{"compound": "Ag1 Co1 Se2", "space_group": "P21/m", "method": "r2SCAN", "V/N [Å³/atom]": 20.1}
{"compound": "Ca1 Mg3 Zn4", "space_group": "Pmma", "method": "r2SCAN", "nearest-neighbour bond length d(Mg–Zn) [Å]": 2.74, "nearest-neighbour spacing d(Zn–Zn) [Å]": 2.74, "nearest-neighbour bond length d(Ca–Zn) [Å]": 3.13}